| formula | system | method | result |
|---|---|---|---|
| reactant complex of the gas-phase abstraction Ni(Me-amd)2 + OH → Ni(CH3NC(CH2)NCH3)(Me-amd) + H2O | doublet; Me-amd: N,N'-dimethylacetamidinate | ωB97X-D3(BJ) | entropy relative to the separated reactants at 298 K and 1 bar -141.9 J/(mol K); length of the extra nickel-oxygen bond connecting the two reaction partners 1.81 angstrom; Mayer bond order of the additional Ni–O bond between the two reactants 1.03; Hirshfeld charge of the first reactant fragment 0.28 e; spin density summed over the first reactant's atoms 0.97 |
| post-reactive complex for Nb(CH$_3$)Cl$_4$ + Al(CH$_3$)$_3$ → Nb(CH$_3$)$_2$Cl$_3$ + Al(CH$_3$)$_2$Cl (ligand exchange, gas phase) | singlet spin state | ωB97X-D3(BJ) | entropy relative to the separated reactants at 298 K and 1 bar -201.6 J/(mol K); length of the extra chlorine-aluminum bond connecting the two reaction partners 2.29 angstrom; Mayer bond order of the additional Cl–Al bond between the two reactants 0.62; Hirshfeld charge of the first reactant fragment 0.07 e |
| product complex of the gas-phase silylation Rh(acac)(cod) + SiHCl3 → Rh(SiCl3)(cod) + Hacac | singlet; Hacac: acetylacetone (enol), acac: acetylacetonate, cod: 1,5-cyclooctadiene | ωB97X-D3(BJ) | entropy relative to the separated reactants at 298 K and 1 bar -159.9 J/(mol K); Hirshfeld charge of the first reactant fragment 0.20 e |
| product complex of the gas-phase protolysis Al(CH3CH(CH3)O)(CH3)2 + HBr → Al(CH3)2Br + CH3CH(CH3)OH | singlet spin state | ωB97X-D3(BJ) | entropy relative to the separated reactants at 298 K and 1 bar -156.1 J/(mol K); Hirshfeld charge of the first reactant fragment 0.08 e |
| reactant complex (RC) of the protolysis AlF$_3$(g) + PH$_3$(g) → Al(PH$_2$)F$_2$(g) + HF(g) | singlet spin state | ωB97X-D3(BJ) | entropy relative to the separated reactants at 298 K and 1 bar -133.1 J/(mol K); Hirshfeld charge of the first reactant fragment -0.37 e |
| ligand-transfer intermediate in the gas-phase reaction Co(CH$_2$CHCH$_2$)(CO)$_3$ + AlI$_3$ → CoI(CO)$_3$ + Al(CH$_2$CHCH$_2$)I$_2$ | singlet state, after bond formation but before bond cleavage | ωB97X-D3(BJ) (ωB97X-V for some structures) | entropy relative to the separated reactants at 298 K and 1 bar -181.0 J/(mol K) |
| intermediate (IM) formed from B(CH$_3$)$_3$ and GeH$_2$ en route to the insertion product CH$_3$B(CH$_3$)GeH$_2$CH$_3$ in the gas phase | singlet state, after bond formation but before bond cleavage | ωB97X-D3(BJ) | entropy relative to the separated reactants at 298 K and 1 bar -168.8 J/(mol K); length of the extra boron-hydrogen bond connecting the two reaction partners 1.37 angstrom; Mayer bond order of the additional B–H bond between the two reactants 0.43; Hirshfeld charge of the first reactant fragment -0.10 e |
| product complex (PC) for the ligand exchange WO₂Cl₂(g) + AlH(CH₃)₂(g) → WH(O)₂Cl(g) + Al(CH₃)₂Cl(g) | singlet | ωB97X-D3(BJ) | entropy relative to the separated reactants at 298 K and 1 bar -176.1 J/(mol K); length of the extra oxygen-aluminum bond connecting the two reaction partners 1.88 angstrom; Mayer bond order of the additional O–Al bond between the two reactants 0.61; Hirshfeld charge of the first reactant fragment -0.05 e |